First-principles data

## Ag4CdGe2S7 (space group Cc), (010) surface
r²SCAN results
remark: perhaps lowered by a distortion
surface energy per unit area: 0.41 J m-2

## dicobalt silicide (space group Pnma), double counting: fixed, bands: pbesol, kelvin: 600
PBEsol+DMFT at 600 K with a fixed double counting, paramagnetic results
gap in the paramagnetic DMFT spectral function: 0.0 eV
DMFT mass enhancement 1/Z: 1.58
coefficient of the T-linear electronic heat capacity per formula unit in DMFT: 14.6 mJ/(mol K²)
maximum persistent local magnetic moment along one axis in the paramagnetic state (DMFT): 0.29 μB
highest DMFT-calculated instantaneous local moment along the quantization axis: 1.41 μB
experiment: Co2Si (Pnma): band gap = 0 eV (metallic, no gap)

## N$_4$ScZr$_3$ (space group Pm$\bar{3}$m)
r²SCAN results
magnetic moment: 0.00 μB per atom

## Fe$_2$Li$_2$O$_{11}$Si$_4$ (space group P$\bar{1}$)
r2SCAN+U results
volume per atom: 11.0 Å^3/atom

## GePV$_6$ (space group Pm$\bar{3}$), (201) surface
r²SCAN results
surface energy per unit area: 2.49 J m-2

## GeO$_6$Rb$_2$Te (space group Imma)
r²SCAN results
G-modulus: 77 GPa
E-modulus: 192 GPa

## MoSeS (space group P-3m1), (0001) surface
r2SCAN+rVV10 results
valence band maximum below the vacuum level: 4.86 eV

## CaN$_4$Th$_3$ (space group Cmmm)
the RPA on the volume (on r2SCAN's orbitals) results
V$_{RPA}$: 16.91 Å^3/atom